DFT results

[GGA-PBEsol] CdHg4S5 (space group Cm): lowest optical phonon at the zone centre (negative if imaginary) = 25.63 cm⁻¹
[GGA-PBEsol] tetragonal Au4HfV (space group P4/mmm): lowest optical phonon at the zone centre (negative if imaginary) = 60.36 cm⁻¹
[PET-OMat-S (machine-learned potential)] monoclinic AgAl6Cu2Ni (space group Cm): lowest optical phonon at the zone centre (negative if imaginary) = 84.68 cm⁻¹
[PET-OMat-S (machine-learned potential)] tetragonal Al2Se4Te (space group I4/m): lowest optical phonon at the zone centre (negative if imaginary) = 98.31 cm⁻¹
[EAM (force field)] rhombohedral Al3CuNi3 (space group R3m) (remark: doubtful: it relaxed to a cell whose proportions differ from the given one's by over 8%): lowest optical phonon at the zone centre (negative if imaginary) = 41.69 cm⁻¹
[GGA-PBEsol] LaAg2Zn (space group R-3m): lowest optical phonon at the zone centre (negative if imaginary) = 33.63 cm⁻¹
[GGA-PBEsol] tetragonal AgBiSn (space group I4mm): lowest optical phonon at the zone centre (negative if imaginary) = 28.74 cm⁻¹
[SevenNet-0 (machine-learned potential)] orthorhombic MgSe2Zn (space group Pmn21): lowest optical phonon at the zone centre (negative if imaginary) = 61.44 cm⁻¹
[GGA-PBEsol] cubic NbNiSn (space group F-43m): lowest optical phonon at the zone centre (negative if imaginary) = 194.2 cm⁻¹
[PET-OMat-S (machine-learned potential)] cubic CSb2Ti6 (space group Fm-3m): lowest optical phonon at the zone centre (negative if imaginary) = 86.61 cm⁻¹
[GGA-PBEsol] rhombohedral AuHfN (space group R-3m): lowest optical phonon at the zone centre (negative if imaginary) = 62.65 cm⁻¹
[MACE-MPA-0+D3(BJ) (machine-learned potential)] rhombohedral O2SrTl2 (space group R-3m): lowest optical phonon at the zone centre (negative if imaginary) = 30.72 cm⁻¹